{"formula": "Cu2HgSnTeSe3", "sg": "Cm", "xc": "r2SCAN+rVV10", "n(Sn 5p) per atom summed over filled states": 2.1, "n(Te 5s) per atom summed over filled states": 1.8, "EF-referenced center of mass of the occupied Te 5s partial DOS [eV]": -11.85, "n(Te 5p) per atom summed over filled states": 4.6, "EF-referenced center of mass of the occupied Te 5p partial DOS [eV]": -3.25, "n(Se 4p) per atom summed over filled states": 4.7}
{"formula": "C14H14OSe", "sg": "P-1", "xc": "r2SCAN+rVV10", "n(C 2p) per atom summed over filled states": 2.8, "centroid of the occupied C 2p PDOS (E_VBM = 0) [eV]": -4.75, "n(H 1s) per atom summed over filled states": 0.6, "centroid of the occupied H 1s PDOS (E_VBM = 0) [eV]": -5.53, "n(O 2p) per atom summed over filled states": 4.6, "centroid of the occupied O 2p PDOS (E_VBM = 0) [eV]": -5.14}
{"formula": "Y2Pd3AuSi4", "sg": "P-4m2", "xc": "r²SCAN", "n(Si 3p) per atom summed over filled states": 3.0, "EF-referenced center of mass of the occupied Si 3p partial DOS [eV]": -3.76}
{"formula": "SrYIO₆", "sg": "P3̄1c", "xc": "r²SCAN", "n(Y 4d) per atom summed over filled states": 1.1, "centroid of the occupied Y 4d PDOS (E_VBM = 0) [eV]": -2.40, "n(I 5p) per atom summed over filled states": 1.4, "centroid of the occupied I 5p PDOS (E_VBM = 0) [eV]": -5.62, "n(O 2p) per atom summed over filled states": 5.0, "centroid of the occupied O 2p PDOS (E_VBM = 0) [eV]": -1.84}
{"formula": "NiTeO₂", "sg": "P1", "xc": "r2SCAN+U", "n(Ni 3d) per atom summed over filled states": 8.3, "centroid of the occupied Ni 3d PDOS (E_VBM = 0) [eV]": -3.67, "n(Te 5s) per atom summed over filled states": 1.6, "centroid of the occupied Te 5s PDOS (E_VBM = 0) [eV]": -9.97, "n(Te 5p) per atom summed over filled states": 2.9, "centroid of the occupied Te 5p PDOS (E_VBM = 0) [eV]": -3.02}
{"formula": "ZrAg₂", "sg": "P6/mmm", "xc": "r²SCAN", "n(Zr 4d) per atom summed over filled states": 3.2, "EF-referenced center of mass of the occupied Zr 4d partial DOS [eV]": -1.61, "n(Ag 4d) per atom summed over filled states": 9.8, "EF-referenced center of mass of the occupied Ag 4d partial DOS [eV]": -5.01}
{"formula": "Tb₄Ir₇Ge₆", "sg": "Im3̄m", "xc": "r²SCAN", "n(Tb 5d) per atom summed over filled states": 2.2, "EF-referenced center of mass of the occupied Tb 5d partial DOS [eV]": -3.51, "n(Ir 5d) per atom summed over filled states": 8.0, "EF-referenced center of mass of the occupied Ir 5d partial DOS [eV]": -2.97, "n(Ge 4s) per atom summed over filled states": 1.3, "EF-referenced center of mass of the occupied Ge 4s partial DOS [eV]": -9.41}
{"formula": "Na₂TlPbCl₆", "sg": "R3", "xc": "r2SCAN+rVV10", "n(Cl 3p) per atom summed over filled states": 5.5, "centroid of the occupied Cl 3p PDOS (E_VBM = 0) [eV]": -2.56}
{"formula": "La₃PtTe₂", "sg": "I4/mmm", "xc": "r2SCAN+rVV10", "n(La 5d) per atom summed over filled states": 2.1, "EF-referenced center of mass of the occupied La 5d partial DOS [eV]": -2.79, "n(La 4f) per atom summed over filled states": 0.2, "EF-referenced center of mass of the occupied La 4f partial DOS [eV]": -2.66, "n(Pt 5d) per atom summed over filled states": 8.8, "EF-referenced center of mass of the occupied Pt 5d partial DOS [eV]": -3.63}
{"formula": "monoclinic germanium(IV) oxide", "xc": "r²SCAN", "n(Ge 4s) per atom summed over filled states": 0.6, "centroid of the occupied Ge 4s PDOS (E_VBM = 0) [eV]": -8.13, "n(Ge 4p) per atom summed over filled states": 1.0, "centroid of the occupied Ge 4p PDOS (E_VBM = 0) [eV]": -4.91, "n(O 2p) per atom summed over filled states": 5.0, "centroid of the occupied O 2p PDOS (E_VBM = 0) [eV]": -2.98}
{"formula": "lead indium tantalate", "sg": "C2/m", "xc": "r²SCAN", "n(In 5p) per atom summed over filled states": 0.7, "centroid of the occupied In 5p PDOS (E_VBM = 0) [eV]": -4.44, "n(Ta 5d) per atom summed over filled states": 2.3, "centroid of the occupied Ta 5d PDOS (E_VBM = 0) [eV]": -3.94, "n(O 2p) per atom summed over filled states": 4.9, "centroid of the occupied O 2p PDOS (E_VBM = 0) [eV]": -2.41}
{"formula": "C₂₄H₃₂N₂NiO₁₀", "sg": "P1̄", "xc": "r2SCAN+rVV10", "n(N 2p) per atom summed over filled states": 3.5, "centroid of the occupied N 2p PDOS (E_VBM = 0) [eV]": -4.75, "n(H 1s) per atom summed over filled states": 0.6, "centroid of the occupied H 1s PDOS (E_VBM = 0) [eV]": -6.06, "n(Ni 3d) per atom summed over filled states": 8.3, "centroid of the occupied Ni 3d PDOS (E_VBM = 0) [eV]": -1.20}
{"formula": "Cs2Rb3CuSb2", "sg": "R-3m", "xc": "r2SCAN+rVV10", "n(Sb 5s) per atom summed over filled states": 1.8, "centroid of the occupied Sb 5s PDOS (E_VBM = 0) [eV]": -7.78, "n(Sb 5p) per atom summed over filled states": 4.7, "centroid of the occupied Sb 5p PDOS (E_VBM = 0) [eV]": -0.80}
{"formula": "KNa₅H₆", "sg": "C2/m", "xc": "r²SCAN", "n(K 3p) per atom summed over filled states": 6.0, "centroid of the occupied K 3p PDOS (E_VBM = 0) [eV]": -12.72, "n(H 1s) per atom summed over filled states": 1.6, "centroid of the occupied H 1s PDOS (E_VBM = 0) [eV]": -0.77}
{"formula": "Na₃Sc₃UTe₈", "sg": "R3̄m", "xc": "r2SCAN+rVV10", "n(Sc 3d) per atom summed over filled states": 1.7, "n(U 6d) per atom summed over filled states": 2.5, "n(U 5f) per atom summed over filled states": 2.9, "centroid of the occupied U 5f PDOS (E_VBM = 0) [eV]": -0.77, "n(Te 5s) per atom summed over filled states": 1.8, "centroid of the occupied Te 5s PDOS (E_VBM = 0) [eV]": -10.75}
{"formula": "Zn₇Ga₃", "sg": "P1̄", "xc": "r²SCAN", "n(Zn 3d) per atom summed over filled states": 10, "EF-referenced center of mass of the occupied Zn 3d partial DOS [eV]": -7.92, "n(Ga 4s) per atom summed over filled states": 1.5, "EF-referenced center of mass of the occupied Ga 4s partial DOS [eV]": -6.70, "n(Ga 4p) per atom summed over filled states": 3.1, "EF-referenced center of mass of the occupied Ga 4p partial DOS [eV]": -3.91}